Calculated properties

bare Ru(0001) vs. a-HfO2 (6.7 OH/nm²), initial uptake of HfCl4 after the inhibitor thiophene (100 Pa; a layer with a one-molecule gap in each cell wherever it stays), precursor partial pressure 10 Pa / transition-state theory on rev-vdW-DF2//r2SCAN+rVV10 (no better than guessing on published processes) (remark: this method missed its lab check on sticking probabilities; first steps on ideal surfaces, not a film's selectivity; one patch of a glass that a learned potential made; this approach missed its lab check on selectivity; uptake on HfO2 may be too high; uptake on Ru(0001) may be too high) / log10 of the uptake rate on Ru(0001) over that on HfO2 (150 °C): 0.0 / log10 of the uptake rate on Ru(0001) over that on HfO2 (250 °C): 0.0 / log10 of the uptake rate on Ru(0001) over that on HfO2 (350 °C): -0.9